First-principles data

Formula & Space group & Functional & Remark & ΔE$_{mix}$ vs. R3m ZnO and R3m ZnS [meV atom⁻¹] \\
\hline
monoclinic O$_{2}$SZn$_{3}$ & Pm & LDA & doubtful: it includes the strain energy of another functional's geometry & 100.9 \\